First-principles data

[BLYP] V3Nb3Pt2 [R32] (remark: doubtful: it includes the strain energy of another functional's geometry): E_form = -0.36 eV atom⁻¹